Computed values

We ran r²SCAN on Al-decorated (21-31) twin boundary in hcp Ru (one segregated atom for every 0.93 nm² of boundary) (remark: not checked against measurements; the host has moments that may be an artifact) and found that its energy change on moving the solute from a substitutional site in bulk Ru to its most stable site on either fracture surface is -1.47 eV.